First-principles data

crystal	space group	system	theory	result
Hf₅W₂C₆O₂	R3̄m, #166	-	r2SCAN meta-GGA	magnetization M 0.0 μ_B/atom
LaBiO₃	P4̄3m, #215	-	r²SCAN+U	enthalpy of formation -2.6 eV atom⁻¹
Ca₁₇HgSb₆(BO₃)₆	P31m, #157	-	r²SCANh	magnetization M 0.0 μ_B/atom
Pb₄Ti₂Ta₂O₁₃	C222₁, #20	elements: metals	HSE06 hybrid DFT	minimum swap energy ΔE_swap over pairs of unlike atoms 0.01 eV
NaCaGeTeSe₂	C2/m, #12	-	r²SCAN+rVV10	compression modulus 30 GPa
Na₃ScGe₂Se₆	P3̄1c, #163	-	HSE06 hybrid DFT	calculated min. direct gap 2.76 eV; calculated E_gap with SO coupling 2.70 eV
CaSn2N2	R-3m	-	HSE06 hybrid DFT	calculated min. direct gap 1.92 eV; calculated E_gap with SO coupling 1.87 eV
TiW₃	Fm3̄m, #225	-	r2SCAN meta-GGA	shear modulus μ 89 GPa; Young modulus 239 GPa
Ni₃Cu₂Ga₅	P4/mmm, #123	-	r2SCAN meta-GGA	compression modulus 152 GPa
MgTaCoZn	F4̄3m, #216	-	r2SCAN meta-GGA	enthalpy of formation 0.1 eV atom⁻¹
ZnGa₂GeP₄	I4̄2m, #121	-	derived from HSE06, and from the study of doping limits (r²SCAN, against HSE06's band edges)	Fermi energy range ΔEF between the two doping limits 1.13 eV
CsCl-type IrGa	Pm-3m	neutral Ir vacancy, Ir-rich	r2SCAN meta-GGA	formation enthalpy -0.3 eV
Ca₂TaRu₂	I4/mmm, #139	-	r2SCAN meta-GGA	enthalpy of formation -0.2 eV atom⁻¹
Sr15LaCr15PaO64	P-4	-	r2SCAN meta-GGA	enthalpy of formation -2.6 eV atom⁻¹
Al₇P₅Se₃	P3m1, #156	-	r²SCAN+rVV10	V/N 22 Å³ per atom
Nd₃NS₃	Pnma, #62	-	r2SCAN meta-GGA	compression modulus 60 GPa